Computed values

tetragonal (P4mm) PbZr0.5Ti0.5O3(001) sandwiched between short-circuited Cr(001) electrodes, 17 cation planes thick, ending in (Zr,Ti)O2, ordered alloy, bcc Cr strained to fit the film, abrupt single-domain model, planes counted from the interface that the polarization points away from by r2SCAN+rVV10 (remark: not checked against measurements) => mean net Bader charge on the cations of cation layer 7 2.46 e, mean net Bader charge on the cations of cation layer 8 1.40 e, mean net Bader charge on the cations of cation layer 9 2.46 e, mean net Bader charge on the cations of cation layer 10 1.40 e, mean net Bader charge on the cations of cation layer 11 2.46 e, mean net Bader charge on the cations of cation layer 12 1.40 e
tetragonal (P4mm) BaTiO3(001) sandwiched between short-circuited Cr(001) electrodes, 17 cation planes thick, ending in BaO, bcc Cr strained to fit the film, started as one domain, polarity named as it started, planes counted from the interface that the polarization points away from by r2SCAN+rVV10 (remark: not checked against measurements; the film split into two opposed domains, so its polarization and field are only means) => mean net Bader charge on the cations of cation layer 7 1.56 e, mean net Bader charge on the cations of cation layer 8 2.26 e, mean net Bader charge on the cations of cation layer 9 1.55 e, mean net Bader charge on the cations of cation layer 10 2.25 e, mean net Bader charge on the cations of cation layer 11 1.55 e, mean net Bader charge on the cations of cation layer 12 2.25 e
a shorted capacitor of wurtzite Al0.86Sc0.14N (0001) between Co(0001) electrodes, 8 cation planes thick, ordered alloy with zigzag chains of the rarer cation, hcp Co strained to fit the film, abrupt single-domain model, planes counted from the interface that the polarization points away from by r2SCAN+rVV10 (remark: not checked against measurements; an electrode reconstructed) => mean net Bader charge on the cations of cation layer 7 2.33 e, mean net Bader charge on the cations of cation layer 8 2.21 e
a shorted capacitor of wurtzite Al0.67Sc0.33N (0001) between Pt(111) electrodes, 8 cation planes thick, ordered alloy with zigzag chains of the rarer cation, fcc Pt strained to fit the film, abrupt single-domain model, polarized from bottom to top, with one N vacancy in the layer of cation plane 7 from the bottom, one per 55 Å², neutral cell, planes counted from the interface that the polarization points away from by r2SCAN+rVV10 (remark: not checked against measurements) => mean net Bader charge on the cations of cation layer 7 1.99 e, mean net Bader charge on the cations of cation layer 8 2.18 e
orthorhombic (Pca2_1) ZrO2(001) ferroelectric capacitor with Pt(110) electrodes at zero bias, 8 cation planes thick, fcc Pt strained to fit the film, abrupt single-domain model, polarization counted from cubic fluorite, polarized from bottom to top, with one O moved from the film's outermost layer into the electrode at the bottom interface, one per 80 Å², neutral cell, planes counted from the interface that the polarization points away from by r2SCAN+rVV10 (remark: not checked against measurements; the electrode is strained by up to 5.3%; an electrode reconstructed; the defect may be spread over several sites) => mean net Bader charge on the cations of cation layer 7 2.68 e, mean net Bader charge on the cations of cation layer 8 2.51 e
orthorhombic (Pca2_1) Hf0.5Zr0.5O2(001) ferroelectric capacitor with Mo(110) electrodes at zero bias, 8 cation planes thick, ordered alloy, bcc Mo strained to fit the film, abrupt single-domain model, polarization counted from cubic fluorite, with Ta in place of the metal of the electrode's first plane at its top interface, polarized away from the top interface, planes counted from the interface that the polarization points away from by r2SCAN+rVV10 (remark: not checked against measurements) => mean net Bader charge on the cations of cation layer 7 2.66 e, mean net Bader charge on the cations of cation layer 8 2.26 e